{"compound": "CoSe (cobalt monoselenide)", "space_group": "R-3m, rhombohedral", "system": "freestanding sheet, 4-layer-thick film", "method": "rVV10", "work function [eV]": 4.5}
{"compound": "(101)-oriented Hf3Zn2In surface", "space_group": "P4/mmm, tetragonal", "system": "11.7 Å thick layer", "method": "mBEEF", "work function [eV]": 4.0}
{"compound": "stibnite diantimony trisulfide", "system": "freestanding sheet, 2-layer-thick film", "method": "HSE06@PBE", "calculated smallest direct gap [eV]": 2.112, "experiment": "bulk Sb2S3 (Pnma): smallest direct gap = 1.72 eV (single crystal, direct, optical absorption)"}
{"compound": "BaTaO3", "space_group": "Pm-3m, cubic", "method": "PBEsol+U", "calculated band gap [eV]": 0.0}
{"compound": "(100)-oriented K2NaScF6 surface", "space_group": "I4/m, tetragonal", "system": "11.9 Å thick layer", "method": "HSE12s", "electron affinity [eV]": 1.4}
{"compound": "KMgAgS2", "space_group": "P2/c, monoclinic", "method": "M08-HX", "calculated widest gap near the Fermi level [eV]": 5.261, "calculated gap between filled and empty levels [eV]": 5.261}
{"compound": "chalcopyrite magnesium silicon arsenide", "system": "Y_Mg center, 1-in-16 replacement", "method": "Hartree-Fock", "largest spin moment on one atom [μB]": 0.022}
{"compound": "Zr3S3Se2Te", "space_group": "P3m1, trigonal", "system": "Sc_Zr center (next to 6 S), 1-in-12 replacement", "method": "LDA", "density of states within about 0.4 eV of the Fermi level [states/eV per atom]": 0.215}
{"compound": "Zr3TaWC5", "space_group": "Cm, monoclinic", "system": "neutral V_Zr center (site 2 of 3), 30-atom supercell", "method": "HSE06", "density of states within about 0.4 eV of the Fermi level [states/eV per atom]": 0.225}
{"compound": "Hf3S4Te2", "space_group": "C2/m, monoclinic", "method": "r²SCAN+D3(BJ)", "lattice constant a [Å]": 15.10, "lattice constant b [Å]": 3.713, "lattice constant c [Å]": 8.925}
{"compound": "YRh2Zn4", "space_group": "P42/mnm", "system": "(001) surface, 10.3 Å film", "method": "LDA", "work function [eV]": 4.1}
{"compound": "MgAgLa4HgSn", "space_group": "Pmmm", "method": "LDA", "volume [Å³/atom]": 28}
{"compound": "(11-20)-oriented BaTlAs surface", "space_group": "P3m1, trigonal", "system": "11.5 Å thick layer", "method": "LDA", "remark": "doubtful: it includes the strain energy of another functional's geometry", "surface energy [J/m2]": 0.6}
{"compound": "YNb2Ru3", "space_group": "P4/mmm", "method": "MS1", "density of states within about 0.2 eV of the Fermi level [states/eV per atom]": 0.800}
{"compound": "ZrIr2Pd", "space_group": "P4/mmm, tetragonal", "system": "Sc_Zr center, 1-in-8 replacement", "method": "r2SCAN", "density of states within about 0.4 eV of the Fermi level [states/eV per atom]": 0.668}
{"compound": "La2Pt3AgSn4", "space_group": "P-4m2", "system": "neutral Sn vacancy (site 1 of 3), 30-atom cell", "method": "r2SCAN", "mean outward shift of the defect site's first shell of neighbours [Å]": 0.027, "largest shift of a host atom [Å]": 0.114}